Task: estimate the DFT-r2SCAN result for cubic Ga1 Sb1 (#216) ((111)[112̄] shear loading, all other σij = 0).
Answer: length of the most stretched Ga–Sb bond at 0% shear strain 2.657 Å, length of the most stretched Ga–Sb bond at 1.4% shear strain 2.660 Å, length of the most stretched Ga–Sb bond at 3.5% shear strain 2.665 Å, length of the most stretched Ga–Sb bond at 7% shear strain 2.674 Å, length of the most stretched Ga–Sb bond at 10.5% shear strain 2.683 Å and length of the most stretched Ga–Sb bond at 14% shear strain 2.692 Å